Simulation summary

PBEsol gives PbPdF4 in I4/mcm a mean electron effective mass of 1.12 electron masses.
HSE06 predicts that TiSiO4 (titanium orthosilicate) in Cmmm (uniaxially strained by +4.5% along [001]) has a theoretical band gap of 2.72 eV.
MACE-MPA-0 (machine-learned potential) gives YAlN2 in P3m1 a shear modulus (Hill average) of 24.93 GPa, a Young's modulus (Hill average) of 70.26 GPa, an elastic constant C11 of 183.6 GPa, an elastic constant C12 of 91.13 GPa, an elastic constant C13 of 105.2 GPa and an elastic constant C33 of 196.5 GPa.
PBEsol gives K3As (tripotassium arsenide) in P63/mmc a bulk modulus of 14 GPa.